{"formula": "Pb2ZrTiO6 (PZT 50/50)", "sg": "R3m, no. 160", "case": "Au replacing Pb, on the 3a site with 9 O neighbours at a mean 2.77 Å", "xc": "HSE06", "remark": "this charge state isn't settled", "distance from the Au atom to its nearest neighbour, O (charge +3) [Å]": 1.98, "displacement of the Au atom from the lattice site (charge +3) [Å]": 1.62, "distance from the Au atom to its nearest neighbour, O (charge +1) [Å]": 1.99, "displacement of the Au atom from the lattice site (charge +1) [Å]": 1.43, "distance from the Au atom to its nearest neighbour, O (charge -1) [Å]": 2.62, "displacement of the Au atom from the lattice site (charge -1) [Å]": 0.26}
{"formula": "H2O2 adsorbed on the hydroxylated bixbyite In2O3 (111) surface (3.4 bridging OH nm⁻²)", "case": "coverage 0.56 per nm², intact", "xc": "r2SCAN+rVV10", "remark": "not checked against measurements", "adsorption energy (negative if bound) [eV]": -1.52}
{"formula": "rutile titanium dioxide", "case": "Ir replacing Ti, charge +2, spin 3/2, about D2h symmetry", "xc": "PBEsol on HSE06 geometries", "net spin on all the Ir atoms [electrons]": 1.35, "net spin on all the O atoms [electrons]": 1.55, "net spin on all the Ti atoms [electrons]": 0.10}
{"formula": "amorphous indium gallium zinc oxide with an atomic ratio of In:Ga:Zn = 2:1:1", "case": "O atom (bonded to 1 In, 1 Ga and 1 Zn; 3.40 Å from the defect) at an O vacancy holding one H (charge -1; as H on metal; the missing O was bonded to 1 Ga and 2 Zn; nearest metals Zn at 1.6 Å, Ga at 1.6 Å, Zn at 2.6 Å, Zn at 2.7 Å and Zn at 3.4 Å)", "xc": "r2SCAN", "remark": "such values missed their lab check; a learned potential made the glass; it may ionize in a larger cell; metals trap two of the electrons, and in HSE06 such forms are almost never as stable as charge +1", "quadrupole coupling C_Q of ¹⁷O [MHz]": -3.16, "field-gradient asymmetry η": 0.40}
{"formula": "interstitial O in amorphous In-Ga-O with an In/Ga atomic ratio of 1/5", "xc": "DD-PBE0", "remark": "a learned potential made the glass; not checked against measurements; it may sooner change its charge at most sites; a lower hop is often missed", "standard deviation over sites of the lowest single-hop barrier (charge 0, the O-O bond passes to another pair of O) [eV]": 0.20}
{"formula": "MgZnSe2", "sg": "P-4m2", "case": "Y on Zn's site, an ordered alloy", "xc": "DD-RSH-CAM", "remark": "the carriers may be the host's own; this method missed its lab check", "transition level above valence band (+1/-1) [eV]": 3.58, "transition level below conduction band (+1/-1) [eV]": 0.17}
{"formula": "Ru (ruthenium)", "sg": "P6_3/mmc, no. 194", "case": "Re randomly substituted for Ru, 25.0 per 100 lattice sites", "xc": "PBEsol", "shortest distance from Re to the nearest Re [Å]": 2.61, "shortest distance from Re to the nearest Ru [Å]": 2.60, "shortest distance from Ru to the nearest Ru [Å]": 2.61}
{"formula": "HfZrO4 (HZO)", "sg": "Pc, no. 7", "case": "S replacing O, polar orthorhombic phase, Hf and Zr in alternate (001) planes, charge +1, spin 1/2, on the O site with 2 Hf and 1 Zr at a mean 2.11 Å, about C1 symmetry, nucleus: S with 2 Hf at 2.37 to 2.47 Å, 1 Zr at 2.50 Å and 2 O at 2.60 to 2.65 Å, part of the defect and with the most spin", "xc": "HSE06", "remark": "this charge is never the stable one; the isotropic part lacks core polarization", "isotropic ³³S hyperfine coupling a [MHz]": 27.0, "axial ³³S hyperfine coupling b (A∥ = a + 2b) [MHz]": 69.8}